## Hg₄CdTe₅ (space group P3m1, no. 156)
DFT-HSE06 results
remark: without spin-orbit coupling
computed band gap: 0.18 eV
experimental value: Hg0.8Cd0.2Te (alloy, F-43m): band gap = 0.16 eV (298 K, optical absorption)